Simulation summary

Formula	System	Theory	Remark	Result
amorphous phase of In-Ga-Zn-O with 1:3:2 cation stoichiometry	O atom (bonded to 3 Ga; 3.86 Å from the defect) at interstitial H (charge -1; as H on metal; nearest metals Zn at 1.6 Å, Ga at 1.9 Å, Ga at 2.7 Å, Zn at 2.7 Å and Zn at 3.6 Å)	r2SCAN meta-GGA	not checked against measurements; a learned potential made the glass; usually not the lowest form at this charge; without the cell's charged background, about 0.2 eV higher per unit of positive charge; with the core hole its sign may differ	ΔEB(O 1s, initial state) with respect to the pristine-film O average 0.20 eV; O 1s binding energy shift without final-state effects, relative to the same atom in the absence of the defect -0.53 eV
oxidative addition reaction Ir(Me-amd)(CO)2(g) + SiH2Cl2(g) → IrH(Me-amd)(SiHCl2)(CO)2(g)	Me-amd: N,N'-dimethylacetamidinate	PBE0-D3(BJ)//ωB97X-D3(BJ)	the same calculation in ωB97M-V missed its lab check on activation energies	ΔH‡(298 K) relative to separated reactants on the singlet surface 16.6 kJ mol⁻¹